DFT results

HISS+SOC predicts that a BaTiO3(010) slab (#15) (film thickness 10.8 Å) has a theoretical direct band gap of 5.795 eV. Experimentally, bulk BaTiO3 (tetragonal, P4mm) has a smallest direct gap of 3.13 eV (single crystal, 298 K, from k^2 extrapolation, optical absorption edge).
DFT (PBEsol) gives CrMoCN (#156) an E_f of -0.4 eV atom⁻¹.
DFT (r2SCAN) gives a neutral missing Se atom (v_Se) (next to 2 Mo and 1 Nb) in a sheet of NbMoSe4 (36-site supercell) an E_vac − E_F of 5.5 eV.
DFT (PBEsol) predicts that S substituting for Sb in InSb (P3m1) (1 in 18) has a theoretical energy of the lowest unoccupied state relative to the highest occupied state of 0.000 eV.
DFT (r2SCAN) gives Zr substituting for Al in gamma-TiAl (P4/mmm) (1 in 16) a length of lattice vector a of 2.846 angstrom, a c-axis lattice parameter of 4.028 angstrom, an average of the 12 shortest interatomic distances from the doping site of 2.887 angstrom and a ΔV/V (per-atom volumes) of 1.607 %.
DFT (PBEsol) gives Ca6PdAu5 (#65) an atomic volume of 22 Å3/atom.
DFT (PBEsol) gives Er at the Sr position (Er_Sr) in infinite-layer SrCuO2 (#123) (site fraction 1/8) (remark: doubtful) an energy of substitution of -2.2 eV.
DFT (r2SCAN) predicts that Pt5PdCo6 (#71) (remark: doubtful: the cells may be in different spin or electronic states, so their differences needn't come from the stated change) has a DOS within ~0.4 eV of E_F of 0.830 states/eV per atom.